Ca₃Lu₂O₆ (C2/m) / r2SCAN / bulk modulus B0: 109 GPa
Ni₅CuP₄ (I4̄m2) / r2SCAN / bulk modulus B0: 155 GPa
Mn₂Co₈Ir₁₀B (P6₃/mmc) / r2SCAN / bulk modulus B0: 256 GPa
BiSc₂O₃Cl₃ (P31m) / r²SCAN+rVV10 / bulk modulus B0: 79 GPa
Sc₃Ta₃Ru₈Sn₂ (Pm3̄m) / r²SCAN+rVV10 / bulk modulus B0: 223 GPa
Rb2SnBr4 (Cmmm) / r²SCAN+rVV10 / bulk modulus B0: 12 GPa
ScHfTi2N4 (R3m) / r2SCAN / bulk modulus B0: 262 GPa
Zr₄SnTa₂O₁₄ (C2/c) / r2SCAN / bulk modulus B0: 155 GPa
La₂CoO₄ (I4/mmm) / r2SCAN / bulk modulus B0: 138 GPa
Zr₃Sn (Pm3̄m) / r2SCAN / bulk modulus B0: 105 GPa
rock-salt indium monoselenide (Fm3̄m) / r²SCAN+rVV10 / bulk modulus B0: 61 GPa; vs experiment: bulk modulus 51.2 GPa (rock-salt, high-pressure phase, equation of state extrapolated to zero pressure, powder XRD)
Na12V4O15(O2) (P1) / r2SCAN / bulk modulus B0: 47 GPa
LiGa4As3Se2 (I-4m2) / r²SCAN+rVV10 / bulk modulus B0: 58 GPa
Ba₄Sb₂Te (Cc) / r²SCAN+rVV10 / bulk modulus B0: 30 GPa
HfW₇N₁₂ (P3̄1m) / r2SCAN / bulk modulus B0: 264 GPa
Ca₂FeAlO₆ (P2₁/c) / r²SCAN+U / bulk modulus B0: 177 GPa